Calculated properties

Calculations on intermetallic Sc4HfTiIn6 in I4/mmm (+0.75% equibiaxial strain in (001)) with r2SCAN (remark: doubtful: two programs disagree under PBEsol) yield a density of states within about 0.4 eV of the Fermi level of 0.583 states/eV per atom.

Calculations on GaB2 (gallium boride) in P6/mmm with HSE06 yield a density of states within about 0.4 eV of the Fermi level of 0.135 states/eV per atom and a highest zone-centre vibration of the computed cell of 918.7 cm⁻¹.

With PBEsol, we obtain for BaMgN4 (barium magnesium nitride) in C2 a density of states within about 0.4 eV of the Fermi level of 0.519 states/eV per atom and a highest zone-centre vibration of the computed cell of 1569 cm⁻¹.

Calculations on intermetallic WCo3AlCu in I4/mmm with PBEsol yield a density of states within about 0.4 eV of the Fermi level of 0.987 states/eV per atom, a spin polarisation near the Fermi level of -20.92 %, a shear modulus (Hill average) of 106.1 GPa, a Young's modulus (Hill average) of 274.2 GPa, a highest zone-centre vibration of the computed cell of 350.4 cm⁻¹ and a largest spin moment on one atom of 0.609 μB.

Calculations on La2SbTe in C2/m with PBEsol yield a density of states within about 0.4 eV of the Fermi level of 0.485 states/eV per atom and a highest zone-centre vibration of the computed cell of 152.3 cm⁻¹.

Calculations on Ta4V2N3 (tantalum vanadium nitride) in C2/m with PBEsol yield a density of states within about 0.4 eV of the Fermi level of 0.520 states/eV per atom, a shear modulus (Hill average) of 146.5 GPa, a Young's modulus (Hill average) of 376.7 GPa, a highest zone-centre vibration of the computed cell of 665.9 cm⁻¹, an energy of mixing from Ta2N and V2N in the P-31m structure of 32.80 meV/atom and a Poisson's ratio (Hill average) of 0.286.

With r2SCAN+SOC, we obtain for intermetallic Ca2Ag5AuGa4 in Immm a density of states within about 0.4 eV of the Fermi level of 0.339 states/eV per atom and an energy of mixing from CaAg3Ga2 and CaAu3Ga2 in the Cmmm structure of -5.523 meV/atom.

Calculations on ScInTe2 (scandium indium telluride) in C2/m with r2SCAN yield a density of states within about 0.4 eV of the Fermi level of 0.331 states/eV per atom.

Calculations on BaMnNiSbAs in C2221 with PBEsol+SOC yield a density of states within about 0.4 eV of the Fermi level of 0.686 states/eV per atom, a largest spin moment on one atom of 3.055 μB and a largest orbital moment on one atom, in size of 0.021 μB.

Calculations on SrCu2O3 in Pmmn with r2SCAN yield a density of states within about 0.4 eV of the Fermi level of 0.295 states/eV per atom.

With HISS, we obtain for ordered InAs0.5Sb0.5 in C2/m a density of states within about 0.4 eV of the Fermi level of 0.385 states/eV per atom.

Calculations on VMo2AlC2 in P63/mmc (on the lattice of TiMo2AlC2) with r2SCAN-L yield a density of states within about 0.4 eV of the Fermi level of 0.669 states/eV per atom.

With HSE06, we obtain for intermetallic Sc3CoNiPt in I4/mmm a density of states within about 0.4 eV of the Fermi level of 0.392 states/eV per atom, a spin polarisation near the Fermi level of 28.65 % and a largest spin moment on one atom of 1.646 μB.

Calculations on AsBi3La6Sb2 in C2 with v2-sregTM yield a density of states within about 0.4 eV of the Fermi level of 0.177 states/eV per atom.

Calculations on intermetallic Sc4PdPt3Zn2 in Cm with r2SCAN yield a density of states within about 0.4 eV of the Fermi level of 0.598 states/eV per atom, a highest zone-centre vibration of the computed cell of 267.8 cm⁻¹ and an energy of mixing from Sc2Pd2Zn and Sc2Pt2Zn in the Immm structure of -4.387 meV/atom.

With HSE06, we obtain for intermetallic MnAu2 in I4/mmm a density of states within about 0.4 eV of the Fermi level of 0.288 states/eV per atom, a spin polarisation near the Fermi level of -18.91 % and a largest spin moment on one atom of 4.438 μB. When it is measured, the ordered moment is 3 μB (CaC2 type, for Mn).